Calculated properties

We ran r²SCAN+rVV10 on the reaction O-H* + HfI4 → O-HfI3* + HI at a full inhibitor layer of butanethiol (bound by BuSH + OH* → C4H9S* + H2O; 3.3 per nm²) on a-HfO2 slab with 6.7 surface OH per nm² (A = 1.19 nm² per cell) (remark: one patch of a glass that a learned potential made) and found that its reacting H···I separation at the transition state is 1.64 Å, its reacting Hf···O separation at the transition state is 1.97 Å, its reacting O···H separation at the transition state is 1.94 Å and its reacting Hf···I separation at the transition state is 3.56 Å.